hafnium zirconate (space group Pc, no. 7), Rh substituting for Hf (RhHf), polar orthorhombic phase, Hf and Zr in alternate (001) planes, charge 0, spin 1/2, about C1 symmetry, nucleus: Zr with 7 O at 2.08 to 2.30 Å, 3.65 Å from the atom with the most spin by PBEsol on HSE06 geometries (remark: not checked against measurements) -> quadrupole coupling eQVzz/h of ⁹¹Zr 25.9 MHz
monoclinic ZrO2 (space group P21/c), C on O's site next to Ge on Zr's site, charge +1, spin 1/2, on the O site with 4 Zr at a mean 2.21 Å, about C1 symmetry, nucleus: Zr with 7 O at 2.02 to 2.33 Å, 3.24 Å from the atom with the most spin by r²SCAN on HSE06 geometries (remark: this charge is never the stable one) -> quadrupole coupling eQVzz/h of ⁹¹Zr -37.8 MHz, net spin on the atom (in its Voronoi cell) 0.011 electrons